{"formula": "C16H11Cl3O5", "sg": "#2", "xc": "r2SCAN+rVV10", "number of electrons in occupied 2p states per C atom": 2.6, "carbon 2p band centre (filled states only, valence band top at zero) [eV]": -5.11, "number of electrons in occupied 1s states per H atom": 0.6, "hydrogen 1s band centre (filled states only, valence band top at zero) [eV]": -6.02, "number of electrons in occupied 2p states per O atom": 4.6, "oxygen 2p band centre (filled states only, valence band top at zero) [eV]": -4.46}
{"formula": "Cs3PbHg2Cl9", "sg": "#164", "xc": "r2SCAN+rVV10", "number of electrons in occupied 5p states per Cs atom": 6.0, "cesium 5p band centre (filled states only, valence band top at zero) [eV]": -7.40, "number of electrons in occupied 6s states per Pb atom": 1.9, "lead 6s band centre (filled states only, valence band top at zero) [eV]": -6.51, "number of electrons in occupied 6p states per Pb atom": 1.3, "number of electrons in occupied 5d states per Hg atom": 10}